KCuGeS3 (space group C2/c, #15), temperature: 300 | r2SCAN | lattice thermal conductivity in its best direction at 300 K by the Boltzmann equation in r2SCAN 1.65 W/(m K) | mean lattice thermal conductivity with one isotope of each element at 300 K by the Boltzmann equation in r2SCAN 1.26 W/(m K) | share of the heat-carrying phonons' scattering that is by four-phonon collisions at 300 K by the Boltzmann equation in r2SCAN 17.8 % | free path beyond which half of the heat is carried at 300 K by the Boltzmann equation in r2SCAN 22.9 nm | lattice thermal conductivity along a at 300 K by the Boltzmann equation in r2SCAN 1.65 W/(m K) | lattice thermal conductivity along b at 300 K by the Boltzmann equation in r2SCAN 1.61 W/(m K)
NaLiYScSeS3 (space group R3m, #160) | r2SCAN, of the electrons alone, at long wavelengths | refractive index 2.373 | birefringence 0.335
Ta3Mo4Re2Fe(102) (space group P4/mmm, #123) | r2SCAN | work function 4.08 eV
SmNiH4(101) (space group Cmcm, #63), spin polarization neglected | r2SCAN | surface energy 0.92 J/m2